GGA-PBEsol gives Sn4Si3Ge (Cm) a bulk elastic modulus of 59 GPa.
GGA-PBEsol gives Sr2MgS3 (P-3m1) a bulk elastic modulus of 59 GPa.
GGA-PBEsol predicts that CsBiS2 (R3m) has a bulk elastic modulus of 40 GPa.
MACE-MPA-0 (machine-learned potential) gives Ag2Cu5Al (I4/mmm) a bulk elastic modulus of 118 GPa.
GGA-PBEsol gives InGa3P3Sb (R3m) a bulk elastic modulus of 68 GPa.
As measured, ZnSiO3 (high-pressure P21/c clinopyroxene) has a bulk modulus of 68 GPa (K0 of high-pressure phase). rigid-ion Morse (force field) gives ZnSiO3 (R3c) a bulk elastic modulus of 190 GPa.
PET-OMat-S (machine-learned potential) gives Ti3NbN2 (Imm2) a bulk elastic modulus of 178 GPa.
rVV10 gives TiMoTaSe6 (P3m1) a bulk elastic modulus of 43 GPa.
GGA-PBEsol gives K3SbTe3 (R3m) a bulk elastic modulus of 14 GPa.
GGA-PBEsol gives Ca4NAsTe (Cmcm) a bulk elastic modulus of 54 GPa.
GGA-PBEsol predicts that CoNi5Mg2C2 (I4/mmm) has a bulk elastic modulus of 194 GPa.
PET-MAD-S 1.6 (machine-learned potential) predicts that AuCu2Zn (Pmmm) has a bulk elastic modulus of 124 GPa.
EAM (force field) predicts that Ni2Pd7 (Fmmm) has a bulk elastic modulus of 183 GPa.
HSE06 hybrid DFT predicts that ScPdSn (F-43m) has a bulk elastic modulus of 102 GPa.
HSE06 hybrid DFT predicts that ScIr2Pb (Fm-3m) (remark: doubtful: the cell is unstable against strain in DFT) has a bulk elastic modulus of 180 GPa.
SevenNet-0 (machine-learned potential) predicts that SiGe3N4O2 (P1) has a bulk elastic modulus of 84 GPa.